DFT results

Formula; System; Theory; Length of the shortest adsorbate-to-surface O-Ru bond [angstrom]; Maximum change in C–O bond length upon adsorption [angstrom]; Maximum change in Si–O bond length upon adsorption [angstrom]
Si(nPr)(OMe)3 adsorbed on Ru(0001), with a quarter layer of O in hcp hollows (2×2); coverage 0.57 per nm², intact; r²SCAN+rVV10; 2.33; 0.037; 0.031